Simulation summary

compound & symmetry & functional & remark & result \\
\hline
HfSnO$_{4}$ (hafnium tin oxide) & I$\bar{4}$m2 & LDA & doubtful: it includes the strain energy of another functional's geometry & formation energy -2.9 eV per atom \\
HgInPSe & R3m & r2SCAN & - & lowest optical phonon at the zone centre (negative if imaginary) 28.91 cm⁻¹ \\